formula & space group & system & method & mean electron effective mass [m_e] \\
\hline
C$_{12}$H$_{12}$S$_4$ & P2$_1$/c & - & HSE06+D3(BJ) & 2.70 \\
SrCaHf$_2$O$_6$ & P4/mmm & fixed SrPbHf$_2$O$_6$ cell & MS2 & 0.49 \\
Bi$_2$InS$_4$I & C2/m & (001) in-plane biaxial strain of +1.5% & PBEsol & 0.35 \\
Bi$_2$S$_2$ICl & P3m1 & - & r2SCAN-L & 0.51 \\